r2SCAN+D3(BJ) gives In2MgSr8 (space group Immm) a volume of 40.9 Å³/atom.